Calculated properties

Formula	Space group	Case	Theory	Remark	Result
delta′-niobium(III) nitride	-	-	PET-OMAD-S (machine-learned potential)	-	lowest optical phonon frequency at Γ (imaginary shown as negative) 167.9 cm-1
Mg2Cd2ZnHgTe6	C2	-	LDA	-	computed band gap 0.90 eV
chalcopyrite magnesium silicon diphosphide	I-42d	+3% equibiaxial strain in (001)	PET-OMAD-S (machine-learned potential)	-	energy relative to the unstrained structure 7.162 meV/atom; mean in-plane normal stress in the tension-positive convention 1.740 GPa
Sr2HfSi2O8	P4bm	-	PBE	-	average volume per atom 14.8 A^3/atom
Hg2SeTe	R3m	at 3 GPa	PBEsol	-	computed band gap 0.00 eV
NbC2	P6/mmm	-	PBEsol	-	ab-plane ρ × λ 4.312 10⁻¹⁶ Ω m²; ρ0λ along c 4.009 10⁻¹⁶ Ω m²
GeSb2STe3	-	2D slab	r2SCAN	doubtful	electron affinity (EA) 4.48 eV
BaCdSn2	Amm2	-	LAK	doubtful: it includes the strain energy of another functional's geometry	E_f -0.18 eV per atom